First-principles data

c-In2O3, N(O), charge 0, spin 1/2, about C1 symmetry, nucleus: O with 4 In at 2.11 to 2.27 Å, 2.88 Å from the atom with the most spin by HSE => isotropic ¹⁷O hyperfine coupling a -9.81 MHz, axial ¹⁷O hyperfine coupling b (A∥ = a + 2b) -7.82 MHz, net spin on the atom (in its Voronoi cell) 0.041 electrons, net s spin on the atom (in its PAW sphere) 0.002 electrons, net p spin on the atom (in its PAW sphere) 0.038 electrons
InGaZnO4 (P2/m), vacancy of Ga next to a vacancy of O, Ga and Zn ordered in rows, charge 0, spin 1/2, on the O site with 2 Ga and 2 Zn at a mean 1.99 Å, about C1 symmetry, nucleus: O with 1 Ga at 1.88 Å and 1 Zn at 1.99 Å, with the most spin by r2SCAN on HSE06 geometries (remark: in a test radical the isotropic part was over 25% off the all-electron value) => isotropic ¹⁷O hyperfine coupling a -86.4 MHz, axial ¹⁷O hyperfine coupling b (A∥ = a + 2b) -106 MHz
α-quartz SiO2 (P3221), As on Si's site next to interstitial H, charge +1, spin 1/2, about C1 symmetry, nucleus: O with 2 Si at 1.60 to 1.61 Å, 4.13 Å from the atom with the most spin by DD-PBE0 on HSE06 geometries (remark: this charge is never the stable one) => isotropic ¹⁷O hyperfine coupling a -5.01 MHz, axial ¹⁷O hyperfine coupling b (A∥ = a + 2b) -1.97 MHz, quadrupole coupling eQVzz/h of ¹⁷O -5.26 MHz, net spin on the atom (in its Voronoi cell) 0.010 electrons
monoclinic HfO2 (P21/c), Al on Hf's site next to a vacancy of O, charge 0, spin 1/2, on the O site with 3 Hf at a mean 2.08 Å, about C1 symmetry, nucleus: O with 3 Hf at 2.05 to 2.13 Å, 4.51 Å from the atom with the most spin by DD-PBE0 on HSE06 geometries => isotropic ¹⁷O hyperfine coupling a -12.4 MHz, axial ¹⁷O hyperfine coupling b (A∥ = a + 2b) -4.17 MHz, quadrupole coupling eQVzz/h of ¹⁷O 1.91 MHz, net spin on the atom (in its Voronoi cell) 0.055 electrons
sinoite (Si2N2O), O(N)-V(Si) pair, charge 0, spin 1/2, about C1 symmetry, nucleus: O with 2 Si at 1.62 to 1.64 Å, 2.73 Å from the atom with the most spin by DD-PBE0 on HSE06 geometries => isotropic ¹⁷O hyperfine coupling a -14.5 MHz, axial ¹⁷O hyperfine coupling b (A∥ = a + 2b) -2.34 MHz, quadrupole coupling eQVzz/h of ¹⁷O -5.64 MHz, net spin on the atom (in its Voronoi cell) 0.013 electrons
monoclinic ZrO2, C(O)-H(i) pair, charge 0, spin 1/2, on the O site with 3 Zr at a mean 2.09 Å, about C1 symmetry, nucleus: O with 3 Zr at 2.06 to 2.16 Å, 2.9 Å from the atom with the most spin by DD-PBE0 on HSE06 geometries (remark: this charge is never the stable one) => isotropic ¹⁷O hyperfine coupling a -9.43 MHz, axial ¹⁷O hyperfine coupling b (A∥ = a + 2b) -4.59 MHz, quadrupole coupling eQVzz/h of ¹⁷O -0.63 MHz, net spin on the atom (in its Voronoi cell) 0.032 electrons
wurtzite ZnO (P63mc), Au on Zn's site, charge 0, spin 1/2, about Cs symmetry, nucleus: O with 3 Zn at 1.97 to 1.98 Å and 1 Au at 2.25 Å, 2.25 Å from the atom with the most spin by PBEsol on HSE06 geometries => isotropic ¹⁷O hyperfine coupling a -59.3 MHz, axial ¹⁷O hyperfine coupling b (A∥ = a + 2b) -28.5 MHz, quadrupole coupling eQVzz/h of ¹⁷O -3.48 MHz, net spin on the atom (in its Voronoi cell) 0.183 electrons
alpha-Al2O3 (R-3c), Zr on Al's site, charge -1, spin 1, about C3 symmetry, nucleus: O with 3 Al at 1.78 to 1.91 Å and 1 Zr at 2.12 Å, 2.12 Å from the atom with the most spin, mean of 3 alike by r2SCAN on HSE06 geometries (remark: in a test radical the isotropic part was over 25% off the all-electron value) => isotropic ¹⁷O hyperfine coupling a -2.44 MHz, axial ¹⁷O hyperfine coupling b (A∥ = a + 2b) 2.03 MHz
beta-Si3N4, O(N)-P(Si) pair, charge -1, spin 1/2, on the N site with 3 Si at a mean 1.73 Å, about C1 symmetry, nucleus: O with 2 Si at 1.63 Å, part of the defect, 3.57 Å from the atom with the most spin by PBEsol on HSE06 geometries (remark: this charge is never the stable one) => isotropic ¹⁷O hyperfine coupling a -0.92 MHz, axial ¹⁷O hyperfine coupling b (A∥ = a + 2b) -0.20 MHz, quadrupole coupling eQVzz/h of ¹⁷O -5.38 MHz, net spin on the atom (in its Voronoi cell) 0.001 electrons
anatase (TiO2), Al(Ti), charge +1, spin 1, about Cs symmetry, nucleus: O with 3 Ti at 1.92 to 2.00 Å, 2.78 Å from the atom with the most spin, mean of 2 alike by r2SCAN on HSE06 geometries (remark: a lower, rearranged state exists; in a test radical the isotropic part was over 25% off the all-electron value) => isotropic ¹⁷O hyperfine coupling a -4.36 MHz, axial ¹⁷O hyperfine coupling b (A∥ = a + 2b) -3.44 MHz
MgO, V(Mg), charge +1, spin 3/2, about C2v symmetry, nucleus: O with 5 Mg at 2.01 to 2.05 Å, 3.07 Å from the atom with the most spin by DD-PBE0 on HSE06 geometries (remark: HSE06, which gave the structure, may spread the hole too far) => isotropic ¹⁷O hyperfine coupling a -1.27 MHz, axial ¹⁷O hyperfine coupling b (A∥ = a + 2b) 1.11 MHz, net spin on the atom (in its Voronoi cell) 0.033 electrons
hexagonal La2O3, H(i)-H(i) pair, charge -1, spin 1/2, about C2 symmetry, nucleus: O with 4 La at 2.36 to 2.45 Å and 1 H at 2.46 Å, 2.46 Å from the atom with the most spin, mean of 2 alike by DD-PBE0 on HSE06 geometries (remark: this charge is never the stable one) => isotropic ¹⁷O hyperfine coupling a -11.7 MHz, axial ¹⁷O hyperfine coupling b (A∥ = a + 2b) -9.73 MHz, quadrupole coupling eQVzz/h of ¹⁷O -0.55 MHz, net spin on the atom (in its Voronoi cell) 0.054 electrons
HfZrO4 (Pc), Si on Hf's site, polar orthorhombic phase, Hf and Zr in alternate (001) planes, charge -1, spin 1/2, about C1 symmetry, nucleus: O with 1 Si at 1.70 Å, 1 Hf at 2.11 Å and 1 Zr at 2.26 Å, 1.7 Å from the atom with the most spin by r2SCAN on HSE06 geometries (remark: in a test radical the isotropic part was over 25% off the all-electron value) => isotropic ¹⁷O hyperfine coupling a -52.8 MHz, axial ¹⁷O hyperfine coupling b (A∥ = a + 2b) -7.48 MHz
hafnon (HfSiO4), V(Hf), charge -1, spin 1/2, about C1 symmetry, nucleus: O with 1 Si at 1.69 Å and 1 Hf at 2.36 Å, with the most spin by DD-PBE0 on HSE06 geometries (remark: this charge is never the stable one) => isotropic ¹⁷O hyperfine coupling a -42.2 MHz, axial ¹⁷O hyperfine coupling b (A∥ = a + 2b) -132 MHz, quadrupole coupling eQVzz/h of ¹⁷O -14.9 MHz, net spin on the atom (in its Voronoi cell) 0.892 electrons
β-Ga2O3 (C2/m), Cr on Ga's site, charge +2, spin 1/2, on the Ga site with 4 O at a mean 1.84 Å, about Cs symmetry, nucleus: O with 1 Cr at 1.71 Å and 2 Ga at 1.92 to 2.13 Å, 1.71 Å from the atom with the most spin, mean of 2 alike by HSE => isotropic ¹⁷O hyperfine coupling a 4.75 MHz, axial ¹⁷O hyperfine coupling b (A∥ = a + 2b) -9.98 MHz, net spin on the atom (in its Voronoi cell) -0.002 electrons, net s spin on the atom (in its PAW sphere) -0.001 electrons, net p spin on the atom (in its PAW sphere) -0.014 electrons